First-principles data

r2SCAN+rVV10 run on barium strontium calcium telluride (Ba3SrCa2Te6) in C2/m finished: computed minimum direct band gap = 2.00 eV, computed E_gap with SO coupling = 1.58 eV
r2SCAN run on V2Se3 in P21/m finished: bulk modulus B = 62 GPa